Computed values

formula & system & functional & remark & result & experimental value \\
\hline
YGe on diamond(001) & - & r2SCAN with HSE06 band edges & this method failed its lab check & electron barrier 4.46 eV; hole barrier 0.84 eV & - \\
Lu on top of InAlAs2(001) & - & r2SCAN with HSE06 band edges & this method failed a lab check: a barrier's change between two contacts on one III–V crystal; this method failed a lab check: a barrier's change between two nitrides or other such compounds on Si or Ge & electron barrier -0.01 eV; hole barrier 1.37 eV & - \\
Pt on top of CdS(000-1) & - & r2SCAN with HSE06 band edges & this method failed a lab check: a barrier's change between two contacts on one III–V crystal; this method failed a lab check: a barrier's change between two nitrides or other such compounds on Si or Ge & electron barrier 0.81 eV; hole barrier 1.35 eV & Pt on CdS: Schottky barrier for electrons = 1.1 eV (298 K, chemically prepared surface, photoresponse) \\
monolayer TiS3 in contact with Ag(111) & - & r2SCAN+rVV10 with HSE06 band edges & this method failed a lab check: a barrier's change between two contacts, against spectra & electron barrier 0.175 eV; hole barrier 0.94 eV & - \\
H as an interstitial at the interface of PtSi(001) on Si(001) & 0.84×10¹⁴ per cm² & hybrid DFT (HSE06) & another sort of site lies lower; an idealized interface; the same calculation in r2SCAN failed its lab check & electron barrier 0.94 eV; hole barrier 0.21 eV & - \\
NbNi3 on top of diamond(110) & - & r2SCAN with HSE06 band edges & this method failed its lab check & electron barrier 4.20 eV; hole barrier 1.10 eV & - \\
TaC(100) (Fm-3m)/HfSe2(0001) (P-3m1) & - & r2SCAN+rVV10 with HSE06 band edges & this method failed a lab check: a barrier's change between two metals on one substrate & electron barrier 0.17 eV; hole barrier 0.83 eV & - \\
GaN with an a-Ga0.6La0.4O1.5 overlayer & - & r2SCAN with hybrid band edges & a learned potential made the glass; this method failed a lab check: barrier for electrons & electron barrier 1.182 eV & - \\
Cr(110) on top of HfSiO4(100) & - & r2SCAN+rVV10 with HSE06 band edges & - & electron barrier 2.41 eV & - \\
TiSb on top of GaN(0001) & - & r2SCAN with HSE06 band edges & this method failed its lab check & electron barrier 1.02 eV; hole barrier 2.14 eV & - \\
Pt(100) (Fm-3m)/Nb2Se9(001) (P-1) & - & r2SCAN+rVV10 with HSE06 band edges & this method failed a lab check: a barrier's change between two metals on one substrate & electron barrier 0.36 eV; hole barrier 1.13 eV & - \\
AuPb2 on top of GaN(000-1) & - & r2SCAN with HSE06 band edges & this method failed its lab check & electron barrier 1.98 eV; hole barrier 1.17 eV & - \\
Ir(111) (Fm-3m)/Sr3V2O8(0001) (R-3m) & - & r2SCAN+rVV10 with HSE06 band edges & this method failed a lab check: a barrier's change between two metals on one substrate & electron barrier 1.66 eV; hole barrier 3.58 eV & - \\
Ti9Se2(100) (Pbam)/RbLuS2(0001) (R-3m) & - & r2SCAN+rVV10 with HSE06 band edges & this method failed a lab check: a barrier's change between two metals on one substrate & electron barrier 2.97 eV; hole barrier 0.26 eV & - \\
NbN(100) (Fm-3m)/AlAs(110) (F-43m) & - & r2SCAN+rVV10 with HSE06 band edges & this method failed a lab check: a barrier's change between two metals on one substrate & electron barrier 0.87 eV; hole barrier 1.11 eV & - \\
VPd2 on In2AsP(110) & - & r2SCAN with HSE06 band edges & this method failed its lab check & electron barrier -0.04 eV; hole barrier 0.79 eV & - \\
TiRu on Si(111) & - & r2SCAN with HSE06 band edges & this method failed its lab check & electron barrier 0.21 eV; hole barrier 0.90 eV & - \\
VPt on top of CdTe(001) & - & r2SCAN with HSE06 band edges & this method failed its lab check & electron barrier 0.74 eV; hole barrier 0.50 eV & - \\
W5Si3(100) (I4/mcm)/K2SnCl6(100) (Fm-3m) & - & r2SCAN+rVV10 with HSE06 band edges & this method failed a lab check: a barrier's change between two metals on one substrate & electron barrier 0.36 eV; hole barrier 3.34 eV & - \\
C2/c Pd5B2(100) on Pnna SnWO4(010) & - & r2SCAN+rVV10 with HSE06 band edges & this method failed a lab check: a barrier's change between two metals on one substrate & electron barrier 0.17 eV; hole barrier 1.61 eV & - \\
Ti3Pd5 on top of Ge(001) & - & r2SCAN with HSE06 band edges & this method failed its lab check & electron barrier 0.58 eV; hole barrier 0.07 eV & - \\
Dy on InAlP2(110) & - & r2SCAN with HSE06 band edges & this method failed a lab check: a barrier's change between two contacts on one III–V crystal; this method failed a lab check: a barrier's change between two nitrides or other such compounds on Si or Ge; 4f levels left out & electron barrier 0.65 eV; hole barrier 1.58 eV & - \\
Sm on top of ZnTe(001) & - & r2SCAN with HSE06 band edges & this method failed a lab check: a barrier's change between two contacts on one III–V crystal; this method failed a lab check: a barrier's change between two nitrides or other such compounds on Si or Ge; 4f levels left out & electron barrier 0.77 eV; hole barrier 1.19 eV & - \\
4H-SiC with an a-Zr0.7Sc0.3O1.85 overlayer & - & r2SCAN with hybrid band edges & a learned potential made the glass; this method failed a lab check: barrier for electrons & electron barrier 0.337 eV & - \\